Calculated properties

1. wurtzite aluminium nitride, (Li_Al–Hᵢ) defect complex, charge +1, Cs symmetry, atom: the defect's Li, with 1 H, 4 N and 3 Al as neighbours: r²SCAN (remark: the ground state's spin is unsure) maximum eigenvalue of the atom's 3×3 on-site Hessian block (all other atoms frozen) 6.93 eV/Å², intermediate principal value of the onsite force-constant tensor Φii (all other atoms clamped) 5.79 eV/Å², minimum principal value of the onsite force-constant tensor Φii (all other atoms clamped) 4.37 eV/Å²
2. magnesium monoxide in Fm-3m, (B_Mg–B_Mg) defect complex, charge +2, Ci symmetry, atom: one of the defect's two B, with 3 O and 3 Mg as neighbours: r²SCAN maximum eigenvalue of the atom's 3×3 on-site Hessian block (all other atoms frozen) 45.3 eV/Å², intermediate principal value of the onsite force-constant tensor Φii (all other atoms clamped) 38.8 eV/Å², minimum principal value of the onsite force-constant tensor Φii (all other atoms clamped) 17.6 eV/Å²